Simulation summary

Co migration along the hcp Ru (11-21)[1-100] symmetric tilt GB by PBEsol (remark: the same calculation in r2SCAN missed its lab check) → E_m of the substitutional Co–Ru vacancy pair along [1-100] 1.63 eV, E_m of the substitutional Co–Ru vacancy pair along [11-2-6] 1.63 eV